Calculated properties

Interstitial boron diffusion in cubic AuAl2 in #225 (at rest B takes a site of Au and pushes that atom out) was studied in r2SCAN+rVV10 on rescaled r2SCAN geometries (remark: not checked against measurements; the lowest interstitial has a host atom off its site, which may take a high barrier to reach; the barrier differs much at the rougher settings that chose the path), where its classical energy barrier to three-dimensional migration (no ZPE) equals 0.64 eV and its Em for 3D diffusion (incl. r2SCAN ZPE) equals 0.62 eV.
A niobium-for-aluminum substitution in cubic ScAl in #221 (rich limits set by the pure elements or spontaneous vacancies, ignoring other compounds) was studied in PBEsol on r2SCAN geometries (remark: not checked against measurements), where its solution energy of Nb under Sc-rich conditions, relative to bulk Nb equals -0.53 eV and its solution energy of Nb under Al-rich conditions, relative to bulk Nb equals 0.41 eV.
Within r2SCAN+rVV10, InP (110) surface, bare before adsorption, with 1.4 × 10¹⁴ I atoms/cm² adsorbed (1.47 nm² cell) is found to have a number of cleaved back bonds in the supercell of 0.
Within LAK with a full core hole on r2SCAN geometries, an O atom (of a hydroxyl; neighbours Ga at 1.98 Å (which has 4 O), Zn at 2.25 Å (5 O), In at 2.29 Å (6 O); H at 0.975 Å; 0.97 Å from the defect) at interstitial H (charge +1; as a hydroxyl; nearest metals Ga at 2.4 Å, Zn at 2.6 Å, Zn at 2.7 Å, In at 2.7 Å and Ga at 3.0 Å) in amorphous In-Ga-Zn-O (In:Ga:Zn = 2:1:3) (remark: such values missed their lab check; a learned potential made the glass) is found to have an O K-edge onset energy relative to that of the same atom in the defect-free cell of 1.45 eV and a centre-of-gravity shift of the O K-edge absorption spectrum with respect to the same atom in the defect-free cell of 0.53 eV.
Within DD-PBE0 on HSE06 geometries, Au on Si's site next to interstitial Cr in diamond cubic Si in Fd-3m (charge -1, spin 2, about Cs symmetry) (remark: sensitive to the k-mesh) is found to have a summed spin population Σρ(Au) of -0.08 electrons, a summed spin population Σρ(Cr) of 3.36 electrons and a summed spin population Σρ(Si) of 0.72 electrons.
Within optB86b-vdW on r2SCAN geometries, Hf on Ta's site in Ta2C in P-3m1 (remark: not checked against measurements) is found to have a Hf impurity formation energy, referenced to bulk Hf and bulk Ta of -0.01 eV.
Within harmonic transition-state theory on optB88-vdW//rev-vdW-DF2, the surface dissociation step AlH3* + * → AlH2* + H* on Al/Ru-terminated RuAl(110) (remark: the same calculation in rev-vdW-DF2 missed its lab check on barriers) is found to have a log10 of the forward rate constant in s⁻¹ at 200 °C of 12.2, a log10 of the forward rate constant in s⁻¹ at 300 °C of 12.4, a log10 of the forward rate constant in s⁻¹ at 400 °C of 12.5 and a log10 of the reactive sticking probability at 300 °C of 0.0.
A rhodium-for-indium substitution in bixbyite In2O3 (charge +2, spin 1, on the In site with 6 O at a mean 2.18 Å, about Ci symmetry, nucleus: Rh with 6 O at 1.87 to 2.03 Å, part of the defect and with the most spin) was studied in hybrid DFT (HSE06) (remark: transition-metal guests' couplings missed their lab check; the orbital term is left out, and may be large), where its principal component of the ¹⁰³Rh A tensor smallest in absolute value equals 14.0 MHz, its rhodium-103 principal hyperfine constant of middle magnitude equals 44.1 MHz, its largest-magnitude principal value of the ¹⁰³Rh hyperfine tensor equals 46.3 MHz and its core-polarization part of the isotropic ¹⁰³Rh hyperfine coupling equals 12.9 MHz.
Within HSE06-D3(BJ)//r2SCAN+rVV10, the reaction N-AlMeCl* + H → N-AlMe* + HCl (ligand's removal by a hydrogen atom; following N-H* + AlMe2Cl → N-AlMeCl* + CH4; the grafted Al is bonded to one N and one NH2 of the surface) on AlN(10-10), with one NH2 on each top Al and one H on each top N (0.93 nm² cell) (remark: not checked against measurements; includes a rearrangement after desorption) is found to have a ΔE for desorption of the volatile product of -0.36 eV.
Within RPBE//rev-vdW-DF2, the elementary step AlCl3* → AlCl2* + Cl* on CoAl(110) (Al/Co termination, PF3 precoverage 3.3 nm⁻²) (0.91 nm² cell) (remark: further bonds break past the saddle) is found to have an activation barrier relative to the adsorbed reactant of 0.43 eV, a transition-state energy relative to the gas-phase reactant of 0.19 eV and a transition-state destabilisation relative to the clean surface, both energies referenced to the gas (positive = less stable) of 0.68 eV.
Within DFT (r2SCAN), an O atom (bonded to 1 In and 2 Zn at 1.91 to 2.05 Å) in amorphous In-Zn oxide (In:Zn = 1:3) (defect-free, quenched sample 6) (remark: such values missed their lab check; a learned potential made the glass) is found to have a ¹⁷O quadrupolar coupling constant C_Q of 4.07 MHz and an electric field gradient asymmetry parameter of 0.72.
Within r2SCAN+rVV10, a shorted capacitor of polar (Pca21) ZrO2 (001) between Mo(110) electrodes (8 cation planes thick, bcc Mo strained to fit the film, abrupt single-domain model, polarization counted from cubic fluorite, with 1/2 H added for each outermost cation at its top interface, at the bottom electrode) (remark: this method missed its lab check; includes any change in the interface's bonding) is found to have an electron barrier with polarization pointing away from the electrode minus that with it pointing toward the electrode of 0.02 eV and an effective screening length λ_eff of 0.002 Å.